crystal, space group, system, theory, electron effective mass m* [mₑ]
ZnCdMg2S2O2, Pm, -, WC, 0.20
K3S2O, P3, -, DFT-LDA, 0.38
Si2TeS3, C2, -, mBJ, 0.63
BiSbTe3, R3m, "two-dimensional (2D) nanosheet, layer count 1", SCAN, 0.10